{"formula": "wurtzite GaN", "sg": "P63mc", "case": "Si on Ga's site next to a vacancy of N, net spin 0 μB at charge +2 and 1 μB at charge +1", "xc": "HISS", "remark": "the pair isn't bound at some charges; such values missed their lab check", "relaxation energy (charge +2, from the geometry of charge +1) [eV]": 0.73, "Huang Rhys factor (charge +2, from the geometry of charge +1)": 24, "effective phonon energy (charge +2, along the +2/+1 configuration coordinate) [meV]": 27, "relaxation energy (charge +1, from the geometry of charge +2) [eV]": 0.73, "Huang Rhys factor (charge +1, from the geometry of charge +2)": 23, "effective phonon energy (charge +1, along the +2/+1 configuration coordinate) [meV]": 28}
{"formula": "m-O2Zr", "case": "substitutional Os impurity at the Zr site (Os_Zr), spin state with total moment 1 μB for defect charge +3 and 2 μB for defect charge +2", "xc": "HSE", "remark": "such values missed their lab check", "relaxation energy (charge +3, from the geometry of charge +2) [eV]": 0.83, "Huang Rhys factor (charge +3, from the geometry of charge +2)": 18, "effective phonon energy (charge +3, along the +3/+2 configuration coordinate) [meV]": 37, "relaxation energy (charge +2, from the geometry of charge +3) [eV]": 0.91, "Huang Rhys factor (charge +2, from the geometry of charge +3)": 21, "effective phonon energy (charge +2, along the +3/+2 configuration coordinate) [meV]": 37}
{"formula": "monoclinic HfO2", "case": "O vacancy defect (Vac_O), at the O site with 4 Hf neighbors (average distance 2.20 Å), spin moment 1 μB in the -1 charge state and 2 μB in the -2 charge state", "xc": "r²SCAN", "remark": "the spin is unsure; one charge would lose its carrier to a band; such values missed their lab check", "relaxation energy (charge -1, from the geometry of charge -2) [eV]": 0.59, "Huang Rhys factor (charge -1, from the geometry of charge -2)": 15, "effective phonon energy (charge -1, along the -1/-2 configuration coordinate) [meV]": 26, "effective phonon energy (charge -2, along the -1/-2 configuration coordinate) [meV]": 23}
{"formula": "β-N4Si3", "case": "substitutional Hg impurity at the Si site (Hg_Si), spin state with total moment 2 μB for defect charge 0 and 1 μB for defect charge -1", "xc": "DD-r2SCAN", "remark": "such values missed their lab check", "relaxation energy (charge 0, from the geometry of charge -1) [eV]": 0.63, "Huang Rhys factor (charge 0, from the geometry of charge -1)": 25, "effective phonon energy (charge 0, along the 0/-1 configuration coordinate) [meV]": 18, "relaxation energy (charge -1, from the geometry of charge 0) [eV]": 0.77, "Huang Rhys factor (charge -1, from the geometry of charge 0)": 28, "effective phonon energy (charge -1, along the 0/-1 configuration coordinate) [meV]": 21}
{"formula": "zinc-blende GeSi", "case": "C in an interstitial position (C_i), chemically ordered alloy, total spin moment of 1 μ_B in the +1 charge state and 0 μ_B in the 0 charge state", "xc": "r²SCAN", "remark": "such values missed their lab check", "relaxation energy (charge +1, from the geometry of charge 0) [eV]": 0.08, "Huang Rhys factor (charge +1, from the geometry of charge 0)": 3.4, "effective phonon energy (charge +1, along the +1/0 configuration coordinate) [meV]": 25, "relaxation energy (charge 0, from the geometry of charge +1) [eV]": 0.09, "Huang Rhys factor (charge 0, from the geometry of charge +1)": 3.5, "effective phonon energy (charge 0, along the +1/0 configuration coordinate) [meV]": 26}
{"formula": "4H-CSi", "case": "Rh in an interstitial position (Rh_i), spin state with total moment 1 μB for defect charge 0 and 0 μB for defect charge -1", "xc": "HSE", "remark": "such values missed their lab check", "relaxation energy (charge 0, from the geometry of charge -1) [eV]": 0.73, "Huang Rhys factor (charge 0, from the geometry of charge -1)": 26, "effective phonon energy (charge 0, along the 0/-1 configuration coordinate) [meV]": 26, "relaxation energy (charge -1, from the geometry of charge 0) [eV]": 0.61, "Huang Rhys factor (charge -1, from the geometry of charge 0)": 18, "effective phonon energy (charge -1, along the 0/-1 configuration coordinate) [meV]": 31}
{"formula": "quartz (O2Si)", "sg": "P3221, trigonal", "case": "substitutional Cd impurity at the Si site (Cd_Si), spin state with total moment 0 μB for defect charge 0 and 1 μB for defect charge -1", "xc": "r²SCAN", "remark": "it has rearranged away from the named sites; a lower electronic state was found; such values missed their lab check", "relaxation energy (charge 0, from the geometry of charge -1) [eV]": 1.10, "relaxation energy (charge -1, from the geometry of charge 0) [eV]": 4.81}
{"formula": "α-Al2O3", "case": "substitutional P impurity at the O site (P_O), net magnetization 1 μB (q = +2), 0 μB (q = +1), metastable geometry for q = +1", "xc": "r²SCAN", "remark": "one charge is never the lowest (negative U); such values missed their lab check", "relaxation energy (charge +2, from the geometry of charge +1) [eV]": 1.32, "Huang Rhys factor (charge +2, from the geometry of charge +1)": 26, "effective phonon energy (charge +2, along the +2/+1 configuration coordinate) [meV]": 41, "relaxation energy (charge +1, from the geometry of charge +2) [eV]": 1.51, "Huang Rhys factor (charge +1, from the geometry of charge +2)": 30, "effective phonon energy (charge +1, along the +2/+1 configuration coordinate) [meV]": 42}
{"formula": "diamond cubic Si", "sg": "Fd-3m", "case": "S on Si's site next to interstitial N, net spin 0 μB at charge +1 and 1 μB at charge 0", "xc": "HISS", "remark": "depends on the cell's size; such values missed their lab check", "relaxation energy (charge +1, from the geometry of charge 0) [eV]": 0.03, "Huang Rhys factor (charge +1, from the geometry of charge 0)": 0.95, "effective phonon energy (charge +1, along the +1/0 configuration coordinate) [meV]": 30, "relaxation energy (charge 0, from the geometry of charge +1) [eV]": 0.02, "Huang Rhys factor (charge 0, from the geometry of charge +1)": 0.84, "effective phonon energy (charge 0, along the +1/0 configuration coordinate) [meV]": 27}
{"formula": "wurtzite ZnO", "sg": "P63mc", "case": "vacancy of O next to interstitial H, net spin 0 μB at charge +3 and 1 μB at charge +2, in a metastable form at charge +2", "xc": "DD-r2SCAN", "remark": "one charge is never the lowest (negative U); the pair isn't bound at some charges; such values missed their lab check", "relaxation energy (charge +3, from the geometry of charge +2) [eV]": 1.23, "Huang Rhys factor (charge +3, from the geometry of charge +2)": 70, "effective phonon energy (charge +3, along the +3/+2 configuration coordinate) [meV]": 15, "effective phonon energy (charge +2, along the +3/+2 configuration coordinate) [meV]": 15, "emission width at 0 K (hole capture at charge +2) [eV]": 0.42}
{"formula": "GaInO4Zn", "sg": "P2/m, monoclinic", "case": "oxygen–gallium divacancy (Vac_O–Vac_Ga), cation-ordered cell, O site with 2 Ga + 2 Zn neighbours and average bond length 1.99 Å, M = 1 μB at charge 0, M = 0 μB at charge -1", "xc": "HISS", "remark": "such values missed their lab check", "relaxation energy (charge 0, from the geometry of charge -1) [eV]": 1.19, "Huang Rhys factor (charge 0, from the geometry of charge -1)": 41, "effective phonon energy (charge 0, along the 0/-1 configuration coordinate) [meV]": 25, "relaxation energy (charge -1, from the geometry of charge 0) [eV]": 1.43, "Huang Rhys factor (charge -1, from the geometry of charge 0)": 43, "effective phonon energy (charge -1, along the 0/-1 configuration coordinate) [meV]": 30}
{"formula": "diamond-cubic Ge", "sg": "Fd-3m", "case": "Cr on Ge's site, net spin 2 μB at charge 0 and 3 μB at charge -1", "xc": "HSE", "remark": "may be a broken-symmetry spin state; such values missed their lab check", "relaxation energy (charge 0, from the geometry of charge -1) [eV]": 0.14, "Huang Rhys factor (charge 0, from the geometry of charge -1)": 14, "effective phonon energy (charge 0, along the 0/-1 configuration coordinate) [meV]": 10, "relaxation energy (charge -1, from the geometry of charge 0) [eV]": 0.11, "Huang Rhys factor (charge -1, from the geometry of charge 0)": 12, "effective phonon energy (charge -1, along the 0/-1 configuration coordinate) [meV]": 9}
{"formula": "wurtzite AlN", "case": "defect pair of an Al vacancy defect and a substitutional Be impurity at the Al site (Vac_Al–Be_Al), spin state with total moment 0 μB for defect charge -2 and 1 μB for defect charge -3", "xc": "DD-r2SCAN", "remark": "the spin is unsure; may be a broken-symmetry spin state; the pair isn't bound at some charges; such values missed their lab check", "relaxation energy (charge -2, from the geometry of charge -3) [eV]": 0.82, "Huang Rhys factor (charge -2, from the geometry of charge -3)": 13, "effective phonon energy (charge -2, along the -2/-3 configuration coordinate) [meV]": 55, "relaxation energy (charge -3, from the geometry of charge -2) [eV]": 0.87, "Huang Rhys factor (charge -3, from the geometry of charge -2)": 13, "effective phonon energy (charge -3, along the -2/-3 configuration coordinate) [meV]": 59}
{"formula": "sinoite (N2OSi2)", "case": "N vacancy defect (Vac_N), spin state with total moment 0 μB for defect charge -1 and 1 μB for defect charge -2", "xc": "DD-r2SCAN", "remark": "such values missed their lab check", "relaxation energy (charge -1, from the geometry of charge -2) [eV]": 1.01, "Huang Rhys factor (charge -1, from the geometry of charge -2)": 16, "effective phonon energy (charge -1, along the -1/-2 configuration coordinate) [meV]": 54, "relaxation energy (charge -2, from the geometry of charge -1) [eV]": 0.96, "Huang Rhys factor (charge -2, from the geometry of charge -1)": 15, "effective phonon energy (charge -2, along the -1/-2 configuration coordinate) [meV]": 53}
{"formula": "beta-Ga2O3", "case": "substitutional W impurity at the Ga site (W_Ga), at the Ga site with 6 O neighbors (average distance 2.00 Å), spin moment 0 μB in the +3 charge state and 1 μB in the +2 charge state", "xc": "HSE", "remark": "such values missed their lab check", "relaxation energy (charge +3, from the geometry of charge +2) [eV]": 1.10, "Huang Rhys factor (charge +3, from the geometry of charge +2)": 25, "effective phonon energy (charge +3, along the +3/+2 configuration coordinate) [meV]": 38, "relaxation energy (charge +2, from the geometry of charge +3) [eV]": 1.13, "Huang Rhys factor (charge +2, from the geometry of charge +3)": 25, "effective phonon energy (charge +2, along the +3/+2 configuration coordinate) [meV]": 39}